{"formula": "adsorbate-free Rh(111)", "case": "surface Rh atom (bonded to 9 Rh, and to Cl and W of the adsorbate; 0.2 Å above the adsorbate-free surface's top heavy atom; one of 2 alike) beside intact adsorbed WCl5, surface coverage 1.01 nm⁻²", "xc": "r²SCAN on r²SCAN+rVV10 geometries", "remark": "includes a rearrangement of the slab; may be in another magnetic state; at best metastable, as a reacted form is lower", "initial-state Bader charge of Rh (no core hole) [e]": 0.01, "Bader charge on core-ionised Rh, counting the hole's positive charge [e]": -0.10}
{"formula": "IrAl", "sg": "Pm-3m", "case": "Rh on Ir's site", "xc": "r²SCAN", "net Bader charge of rhodium [e]": -1.78, "local magnetic moment on Rh [μB]": 0, "Ω_rel [Å3]": -0.4, "closest Rh-Al contact [Å]": 2.58, "closest Rh-Ir contact [Å]": 3.00}